## cubic MnPd2Sn in Fm-3m
DFT (PBEsol) results
total magnetic moment per atom: 1.03 μ_B/atom
measured: saturation moment per atom = 1.06 μB (L2_1)

## monoclinic C2CoPr in Cc
LDA+U results
total magnetic moment per atom: 0.51 μ_B/atom